Simulation summary

Q: What does HSE06 give for indium interstitial close to the amorphous Al2O3/amorphous InGa3Zn2O8 interface (2.8 Å into the amorphous InGa3Zn2O8 from interface 1, bonded to 6 O at charge +3, bonded to 1 Ga + 3 O at charge +1) (remark: one site in one model; shallow levels aren't counted; includes a wider rearrangement of the stack)?
A: The preferred charge state for a Fermi level at the valence band top of amorphous InGa3Zn2O8 is 3 e and the stable charge state with the Fermi level at the conduction band minimum of a-InGa3Zn2O8 is 1 e.